Crystal & Symmetry & Case & Method & Calculated band gap [eV] & observed \\
\hline
ScGaO$_{3}$ & P6$_{3}$/mmc & ε$_{biax}$ = +2.4% in the (11-20) plane & HSE06 & 4.48 & - \\
ordered Mg$_{0.8}$Cd$_{0.2}$O & Immm & - & HSE03 & 3.84 & - \\
alpha-gallium sesquioxide & R-3c & under uniaxial strain of +2.4% in the [0001] direction & GLLB-SC & 4.21 & unstrained Ga2O3 (α, corundum, R-3c): band gap 5.1 eV \\
SrTiO3 & P4mm & - & r2SCANh & 3.08 & SrTiO3 (Pm-3m): band gap 3.2 eV (bulk) \\
MnRuAs & P-62m & P = 6 GPa & PBEsol & 0.00 & - \\
WMoIrPt & Pmm2 & - & PBEsol & 0.00 & - \\
MgSiPAs & R3m & - & PBEsol & 0.00 & - \\
gallium mononitride & - & - & GW (G0W0@PBE) & 2.91 & band gap 3.4 eV (hexagonal) \\
Sn$_{7}$ZnSe$_{8}$ & Cm & - & HSE06@PBE & 0.56 & - \\
AgAl5S8 & F-43m & at 9 GPa & HSE06 & 2.50 & - \\
ordered Sc$_{0.5}$Al$_{0.5}$N & Pm & - & HSEsol & 1.80 & - \\
ordered Ga$_{0.75}$Al$_{0.25}$P$_{0.5}$As$_{0.5}$ & Pmm2 & under uniaxial strain of +1% in the [001] direction & HSE06@PBE & 1.82 & - \\
P$_{2}$Te$_{3}$ & Pnma & ε$_{biax}$ = -1% in the (100) plane & HSE06 & 0.39 & - \\
Cs2TaNbO6 & P4/mmm & - & PBE0@PBE & 3.76 & - \\
IrCo$_{2}$Ga$_{3}$ & P4/mmm & - & PBEsol & 0.00 & - \\
ordered Mg$_{0.5}$Cd$_{0.5}$GeP$_{2}$ & I-4 & ε$_{biax}$ = -1.2% in the (001) plane & vdW-DF & 1.59 & - \\